{"compound": "trigonal Ni2In2Sn", "space_group": "P3m1", "method": "DFT (r2SCAN)", "volume [Å³ per atom]": 18}